First-principles data

Within SOGGA, ZrTiCl4F2 (I4/mmm) is found to have a N(E) within ~0.4 eV of E_F of 0.474 states/eV per atom, a near-E_F spin polarization of 67.05 % and a maximum atom-resolved spin moment of 1.310 Bohr magnetons.
WCr2O8 (P-3m1) (on the lattice of WMo2O8) was studied in rVV10, where its N(E) within ~0.4 eV of E_F equals 0.361 states/eV per atom.
HfZr2In9 (Fmmm) was studied in r2SCAN+SOC, where its N(E) within ~0.4 eV of E_F equals 0.351 states/eV per atom and its mixing energy relative to ZrIn3 and HfIn3 in the I4/mmm structure equals -0.051 meV/atom.
Sc4TiVNi6 (C2/m) (at 10 GPa) was studied in r²SCAN, where its N(E) within ~0.4 eV of E_F equals 0.730 states/eV per atom.
Within r2SCAN+D3(BJ), YZr3Al8 (P3m1) is found to have a N(E) within ~0.4 eV of E_F of 0.385 states/eV per atom.
Rh5Cd (P4/mmm) was studied in r²SCAN, where its N(E) within ~0.4 eV of E_F equals 1.217 states/eV per atom and its max. Γ phonon freq. (computed cell) equals 226.8 cm-1.
Within rev-vdW-DF2, Si4As7N (R3) is found to have a N(E) within ~0.4 eV of E_F of 0.207 states/eV per atom.
FeTi (R-3m) was studied in WC, where its N(E) within ~0.4 eV of E_F equals 0.484 states/eV per atom.
BaPtSn3 (I4mm) was studied in HSE, where its N(E) within ~0.4 eV of E_F equals 0.291 states/eV per atom.
Nb3Fe2Pd (P4/mmm) was studied in DFT-LDA, where its N(E) within ~0.4 eV of E_F equals 1.125 states/eV per atom, its near-E_F spin polarization equals 19.79 % and its maximum atom-resolved spin moment equals 0.829 Bohr magnetons.
Within GGA-PBEsol, La4Zr4Bi3Pb (I4mm) is found to have a N(E) within ~0.4 eV of E_F of 1.069 states/eV per atom, a shear modulus (VRH average) of 27.27 GPa, a VRH-averaged elastic modulus E of 72.52 GPa, a max. Γ phonon freq. (computed cell) of 198.7 cm-1, a mixing energy relative to LaZrBi and LaZrPb in the P4/nmm structure of -1.565 meV/atom and a Poisson's ratio from the Hill-averaged bulk and shear moduli of 0.330.
Within r²SCAN, Ca8CoPt (Fm-3m) is found to have a N(E) within ~0.4 eV of E_F of 0.696 states/eV per atom and a max. Γ phonon freq. (computed cell) of 234.3 cm-1.